First-principles data

Task: estimate the HSE result for Mg16Se13S3 (P63/mmc).
Answer: theoretical least direct gap 3.50 eV

Q: What does r2SCAN+rVV10 give for HgSbP (P3m1)?
A: The volume is 24.0 Å³/atom.

Q: What does r2SCAN+rVV10 give for alpha-Bi5O7I?
A: The shear modulus is 24 GPa and the Young's modulus is 57 GPa.

Q: What does RPBE give for the (01-18) surface of Zr4CN3 (R-3m)?
A: The adsorption energy of H by RPBE is -0.03 eV, the adsorption energy of OH by RPBE is -1.32 eV and the adsorption energy of H less that of OH by RPBE is 1.29 eV.